Simulation summary

Formula; Symmetry; Method; Result
Cl6Fr2KTl; Fm-3m, no. 225; r2SCAN with spin–orbit coupling; "VB spin splitting 0.00 meV; spin-splitting coefficient αVB 0.00 eV Å; spin-splitting energy ΔE (CB) 0.00 meV; conduction band spin splitting parameter αc 0.00 eV Å"
Mg(BC4N4)2·2H2O; I-42d, no. 122; r2SCAN with spin–orbit coupling; "VB spin splitting 0.00 meV; spin-splitting energy ΔE (CB) 0.00 meV"
Al4O9Sr3; P-1, no. 2; r2SCAN with spin–orbit coupling; "VB spin splitting 0.00 meV; spin-splitting coefficient αVB 0.00 eV Å; spin-splitting energy ΔE (CB) 0.00 meV; conduction band spin splitting parameter αc 0.00 eV Å"
Ag2F4Mg; I4/mmm, no. 139; r2SCAN with spin–orbit coupling; "VB spin splitting 0.00 meV; spin-splitting coefficient αVB 0.00 eV Å; spin-splitting energy ΔE (CB) 0.00 meV; conduction band spin splitting parameter αc 0.00 eV Å"
Cl6H4NSb; C2/c, no. 15; r2SCAN with spin–orbit coupling; "VB spin splitting 0.00 meV; spin-splitting coefficient αVB 0.00 eV Å; spin-splitting energy ΔE (CB) 0.00 meV; conduction band spin splitting parameter αc 0.00 eV Å"
(NH4)2HPO3·H2O; P21/c; r2SCAN with spin–orbit coupling; "VB spin splitting 0.00 meV; spin-splitting coefficient αVB 0.00 eV Å; spin-splitting energy ΔE (CB) 0.00 meV; conduction band spin splitting parameter αc 0.00 eV Å"
Ce2Cs2PbSe6; C2/m, no. 12; r2SCAN with spin–orbit coupling; "VB spin splitting 0.00 meV; spin-splitting coefficient αVB 0.00 eV Å; spin-splitting energy ΔE (CB) 0.00 meV; conduction band spin splitting parameter αc 0.00 eV Å"
Cs2PbTa2O7; Imm2; r2SCAN with spin–orbit coupling; "VB spin splitting 6 meV; spin-splitting coefficient αVB 0.14 eV Å; spin-splitting energy ΔE (CB) 54 meV; conduction band spin splitting parameter αc 0.51 eV Å"
Ba6NPSb2; P2_1/c, no. 14; r2SCAN with spin–orbit coupling; "VB spin splitting 0.00 meV; spin-splitting coefficient αVB 0.00 eV Å; spin-splitting energy ΔE (CB) 0.00 meV; conduction band spin splitting parameter αc 0.00 eV Å"
C18H34N4O6; P-1, no. 2; r2SCAN with spin–orbit coupling; "VB spin splitting 0.00 meV; spin-splitting coefficient αVB 0.00 eV Å; spin-splitting energy ΔE (CB) 0.00 meV; conduction band spin splitting parameter αc 0.00 eV Å"
F5ScTl2; C2/c, no. 15; r2SCAN with spin–orbit coupling; "VB spin splitting 0.00 meV; spin-splitting coefficient αVB 0.00 eV Å; spin-splitting energy ΔE (CB) 0.00 meV; conduction band spin splitting parameter αc 0.00 eV Å"
CdCs4F12Mg3; R-3m, no. 166; r2SCAN with spin–orbit coupling; "VB spin splitting 0.00 meV; spin-splitting coefficient αVB 0.00 eV Å; spin-splitting energy ΔE (CB) 0.00 meV; conduction band spin splitting parameter αc 0.00 eV Å"
H9SrTc; P6_3/mmc, no. 194; r2SCAN with spin–orbit coupling; "VB spin splitting 0.00 meV; spin-splitting coefficient αVB 0.00 eV Å; spin-splitting energy ΔE (CB) 0.00 meV; conduction band spin splitting parameter αc 0.00 eV Å"
AtCsF; I4/mmm, no. 139; r2SCAN with spin–orbit coupling; "VB spin splitting 0.00 meV; spin-splitting coefficient αVB 0.00 eV Å; spin-splitting energy ΔE (CB) 0.00 meV; conduction band spin splitting parameter αc 0.00 eV Å"
Ag2O5S2Sc2Sr3; I4/mmm, no. 139; r2SCAN with spin–orbit coupling; "VB spin splitting 0.00 meV; spin-splitting coefficient αVB 0.00 eV Å; spin-splitting energy ΔE (CB) 0.00 meV; conduction band spin splitting parameter αc 0.00 eV Å"
SnH2I2; C2/m; r2SCAN with spin–orbit coupling; "VB spin splitting 0.00 meV; spin-splitting coefficient αVB 0.00 eV Å; spin-splitting energy ΔE (CB) 0.00 meV; conduction band spin splitting parameter αc 0.00 eV Å"
AuBr3Rb; C2/m, no. 12; r2SCAN with spin–orbit coupling; "VB spin splitting 0.00 meV; spin-splitting coefficient αVB 0.00 eV Å; spin-splitting energy ΔE (CB) 0.00 meV; conduction band spin splitting parameter αc 0.00 eV Å"
C4H9N4Sb; P-1, no. 2; r2SCAN with spin–orbit coupling; "VB spin splitting 0.00 meV; spin-splitting coefficient αVB 0.00 eV Å; spin-splitting energy ΔE (CB) 0.00 meV; conduction band spin splitting parameter αc 0.00 eV Å"
C5H4ClN3O2; Pnma, no. 62; r2SCAN with spin–orbit coupling; "VB spin splitting 0.00 meV; spin-splitting coefficient αVB 0.00 eV Å; spin-splitting energy ΔE (CB) 0.00 meV; conduction band spin splitting parameter αc 0.00 eV Å"
AgS4SrTa; P2_1/m, no. 11; r2SCAN with spin–orbit coupling; "VB spin splitting 0.00 meV; spin-splitting coefficient αVB 0.00 eV Å; spin-splitting energy ΔE (CB) 0.00 meV; conduction band spin splitting parameter αc 0.00 eV Å"
Sr4GaTaO8; Cmmm; r2SCAN with spin–orbit coupling; "VB spin splitting 0.00 meV; spin-splitting coefficient αVB 0.00 eV Å; spin-splitting energy ΔE (CB) 0.00 meV; conduction band spin splitting parameter αc 0.00 eV Å"
C17H12FNO; P-1, no. 2; r2SCAN with spin–orbit coupling; "VB spin splitting 0.00 meV; spin-splitting coefficient αVB 0.00 eV Å; spin-splitting energy ΔE (CB) 0.00 meV; conduction band spin splitting parameter αc 0.00 eV Å"
Ba2HfS3Se; Immm, no. 71; r2SCAN with spin–orbit coupling; "VB spin splitting 0.00 meV; spin-splitting coefficient αVB 0.00 eV Å; spin-splitting energy ΔE (CB) 0.00 meV; conduction band spin splitting parameter αc 0.00 eV Å"
Cu4TiS4; I-42m; r2SCAN with spin–orbit coupling; "VB spin splitting 1 meV; spin-splitting energy ΔE (CB) 2 meV"
HO2Tl; Pmn2_1, no. 31; r2SCAN with spin–orbit coupling; "VB spin splitting 23 meV; spin-splitting energy ΔE (CB) 0.00 meV; conduction band spin splitting parameter αc 0.16 eV Å"
spinel CdGa2O4; Fd-3m; r2SCAN with spin–orbit coupling; "VB spin splitting 0.00 meV; spin-splitting coefficient αVB 0.00 eV Å; spin-splitting energy ΔE (CB) 0.00 meV; conduction band spin splitting parameter αc 0.00 eV Å"
Hg2Li3O6Sb; C2/m, no. 12; r2SCAN with spin–orbit coupling; "VB spin splitting 0.00 meV; spin-splitting coefficient αVB 0.00 eV Å; spin-splitting energy ΔE (CB) 0.00 meV; conduction band spin splitting parameter αc 0.00 eV Å"
CuNbS2; P63/mmc; r2SCAN with spin–orbit coupling; "VB spin splitting 0.00 meV; spin-splitting coefficient αVB 0.00 eV Å; spin-splitting energy ΔE (CB) 0.00 meV; conduction band spin splitting parameter αc 0.00 eV Å"
C13H16O3; P2_1, no. 4; r2SCAN with spin–orbit coupling; "VB spin splitting 0.00 meV; spin-splitting energy ΔE (CB) 0.00 meV"
(NH4)2C4N12; C2/m, no. 12; r2SCAN with spin–orbit coupling; "VB spin splitting 0.00 meV; spin-splitting coefficient αVB 0.00 eV Å; spin-splitting energy ΔE (CB) 0.00 meV; conduction band spin splitting parameter αc 0.00 eV Å"
CCl2LuSc; P3m1, no. 156; r2SCAN with spin–orbit coupling; "VB spin splitting 0.00 meV; spin-splitting coefficient αVB 0.08 eV Å; spin-splitting energy ΔE (CB) 0.00 meV; conduction band spin splitting parameter αc 0.18 eV Å"
AsGeNaO5; C2/c, no. 15; r2SCAN with spin–orbit coupling; "VB spin splitting 0.00 meV; spin-splitting coefficient αVB 0.00 eV Å; spin-splitting energy ΔE (CB) 0.00 meV; conduction band spin splitting parameter αc 0.00 eV Å"